{"compound": "tetragonal intermetallic La8Pd5Au", "space_group": "I-4, No. 82", "system": "Mössbauer hyperfine parameters of 197Au", "method": "r²SCAN", "nuclear quadrupole splitting of Au [mm/s]": -2.31, "Au-site V_zz [×10²¹ V/m²]": -21.8, "Au quadrupolar asymmetry parameter η_Q": 0.00}
{"compound": "hexagonal Mg3IrIn3Ge2 (magnesium iridium indium germanide)", "space_group": "P-62m, No. 189", "system": "Mössbauer hyperfine parameters of 193Ir", "method": "r²SCAN", "nuclear quadrupole splitting of Ir [mm/s]": 2.67, "Ir-site V_zz [×10²¹ V/m²]": 17.3, "Ir quadrupolar asymmetry parameter η_Q": 0.00}
{"compound": "La5Au2O2", "space_group": "Fmmm", "system": "197Au Mössbauer spectrum", "method": "r2SCAN+rVV10", "nuclear quadrupole splitting of Au [mm/s]": 2.97, "Au-site V_zz [×10²¹ V/m²]": 27.9, "Au quadrupolar asymmetry parameter η_Q": 0.12}
{"compound": "tetragonal SrIrPtGe2 (strontium iridium platinum germanide)", "space_group": "P4/nmm, No. 129", "system": "Mössbauer hyperfine parameters of 193Ir", "method": "r²SCAN", "nuclear quadrupole splitting of Ir [mm/s]": 1.26, "Ir-site V_zz [×10²¹ V/m²]": 8.17, "Ir quadrupolar asymmetry parameter η_Q": 0.00}